Calculated properties

formula & symmetry & method & bulk modulus K [GPa] \\
\hline
tetragonal Cd$_2$Hg$_3$Te$_5$ & I$\bar{4}$m2, No. 119 & DFT (r2SCAN) & 40 \\